r2SCAN+rVV10 gives the reaction [C2H6N]* + Mo(CO)6 → [C2H6N]Mo(CO)5* + CO at a full inhibitor layer of bis(dimethylamino)dimethylsilane (bound by SiMe2(NMe2)2 → SiC4H12N* + C2H6N*; 1.1 per nm²) on pristine (100) surface of TiN (lateral cell area: 1.78 nm²) (remark: an unconfirmed saddle) a transition-state Bader charge of the reacting N atom of -1.11 e, a transition-state Bader charge of the reacting Mo atom of 1.44 e and a transition-state Bader charge of the reacting C atom of 0.77 e.
r2SCAN+rVV10 gives the reaction [C6H5N]H* + Ru(EtCp)2 → [C6H5N]Ru(EtCp)* + EtCpH (Ru(EtCp)2 = bis(ethylcyclopentadienyl)ruthenium) at a full inhibitor layer of aniline (bound by aniline → C6H6N* + H*; 1.4 per nm²) on dehydrated amorphous SiO₂ with 1.4 free OH groups per nm² and strained, exposed Si atoms (lateral cell area: 1.45 nm²) (remark: one patch of a glass that a learned potential made; the slab has a lower form) a transition-state Bader charge of the reacting N atom of -1.60 e, a transition-state Bader charge of the reacting H atom of 0.34 e, a transition-state Bader charge of the reacting Ru atom of 0.74 e and a transition-state Bader charge of the reacting C atom of -0.17 e.
r2SCAN+rVV10 predicts that the reaction C6H6N* + H2O → aniline + OH* at a full inhibitor layer of aniline (bound by aniline + OH* → C6H6N* + H2O; 3.8 per nm²) on disordered RuO₂ layer on Ru(0001), with 3.8 OH per nm² (a model of ruthenium's native oxide) (lateral cell area: 1.57 nm²) (remark: one patch of a glass that a learned potential made) has a transition-state Bader charge of the reacting N atom of -1.15 e, a transition-state Bader charge of the reacting O atom of -1.09 e and a transition-state Bader charge of the reacting H atom of 0.58 e.
r2SCAN+rVV10 predicts that the reaction [C6H5N]H* + CoCp(CO)2 → [C6H5N]Co(CO)2* + CpH (CoCp(CO)2 = dicarbonyl(cyclopentadienyl)cobalt) at a full inhibitor layer of aniline (bound by aniline → C6H6N* + ½ H2; 2.0 per nm²) on clean Co(0001) (lateral cell area: 1.47 nm²) has a transition-state Bader charge of the reacting N atom of -1.22 e, a transition-state Bader charge of the reacting H atom of 0.34 e, a transition-state Bader charge of the reacting Co atom of 0.68 e and a transition-state Bader charge of the reacting C atom of -0.17 e.
r2SCAN+rVV10 gives the reaction [C6H5N]H* + InCp → [C6H5N]In* + CpH (InCp = (cyclopentadienyl)indium) at a full inhibitor layer of aniline (bound by aniline → C6H6N* + ½ H2; 2.6 per nm²) on bare Mo(110) (1.54 nm² cell) (remark: an unconfirmed saddle) a transition-state Bader charge of the reacting N atom of -1.25 e, a transition-state Bader charge of the reacting H atom of 0.29 e, a transition-state Bader charge of the reacting In atom of 0.66 e and a transition-state Bader charge of the reacting C atom of -0.17 e.
r2SCAN+rVV10 predicts that the reaction Co(C5H5)* + H2 → CoH(C5H5)* + H* (with that H on an atom that held the fragment) on amorphous Si3N4 with 4.3 NH2 and 4.3 NH per nm², carrying the product of N-H* + CoCp2 → N-Co(C5H5)* + CpH (1.16 nm² cell) (remark: one patch of a glass that a learned potential made; the precursor's own reaction is doubtful; the reference surface relaxed to a lower form; the slab has a lower form) has a transition-state Bader charge of the reacting N atom of -1.67 e and a transition-state Bader charge of the reacting Co atom of 0.81 e.
r2SCAN+rVV10 predicts that the reaction [C6H5N]H* + LaCp3 → [C6H5N]La(C5H5)2* + CpH (LaCp3 = tris(cyclopentadienyl)lanthanum) at a full inhibitor layer of aniline (bound by aniline + OH* → C6H6N* + H2O; 4.2 per nm²), less one molecule per cell, on amorphous HfO₂ with 6.7×10¹⁴ OH/cm² (lateral cell area: 1.19 nm²) (remark: one patch of a glass that a learned potential made) has a transition-state Bader charge of the reacting N atom of -1.42 e, a transition-state Bader charge of the reacting H atom of 0.20 e, a transition-state Bader charge of the reacting La atom of 1.91 e and a transition-state Bader charge of the reacting C atom of -0.18 e.
r2SCAN+rVV10 predicts that the reaction [C6H5N]H* + Al(iBu)3 → [C6H5N]Al(iBu)2* + isobutane (Al(iBu)3 = triisobutylaluminium) at a full inhibitor layer of aniline (bound by aniline → C6H6N* + ½ H2; 2.7 per nm²) on clean W(110) (lateral cell area: 1.48 nm²) has a transition-state Bader charge of the reacting N atom of -1.47 e, a transition-state Bader charge of the reacting H atom of 0.29 e, a transition-state Bader charge of the reacting Al atom of 2.38 e and a transition-state Bader charge of the reacting C atom of -0.52 e.
r2SCAN+rVV10 gives the reaction N-H* + Ru(PhEt)(Et-chd) → N-Ru(PhEt)(Et-chd·H)* (Ru(PhEt)(Et-chd) = (1-ethyl-1,4-cyclohexadiene)(ethylbenzene)ruthenium) on amorphous Si2N2O with 1.7 NH2, 3.4 OH and 3.4 NH per nm² (1.18 nm² cell) (remark: one patch of a glass that a learned potential made; the slab has a lower form) a transition-state Bader charge of the reacting N atom of -2.26 e, a transition-state Bader charge of the reacting H atom of 0.07 e, a transition-state Bader charge of the reacting Ru atom of 0.81 e and a transition-state Bader charge of the reacting C atom of -0.06 e.
r2SCAN+rVV10 gives the reaction [C3H2N2]H* + Ru(EtCp)2 → [C3H2N2]Ru(EtCp)* + EtCpH (Ru(EtCp)2 = bis(ethylcyclopentadienyl)ruthenium) at a full inhibitor layer of imidazole (bound by imidazole → C3H3N2* + ½ H2; 6.1 per nm²), less one molecule per cell, on bare Cu(111) (1.48 nm² cell) (remark: a spectator ligand has slipped on or left its metal; an unconfirmed saddle) a transition-state Bader charge of the reacting N atom of -1.23 e, a transition-state Bader charge of the reacting H atom of 0.00 e, a transition-state Bader charge of the reacting Ru atom of 0.83 e and a transition-state Bader charge of the reacting C atom of -0.08 e.